Simulation summary

[DFT (r2SCAN)] a-InGaZnO4 obtained at a quenching rate of 270 K ps⁻¹, O atom (bonded to 2 In, 1 Ga and 1 Zn at 1.90 to 2.25 Å), defect-free quenched configuration #8 (remark: such values missed their lab check; a learned potential made the glass): C_Q(¹⁷O) = 3.79 MHz, electric field gradient asymmetry parameter = 0.63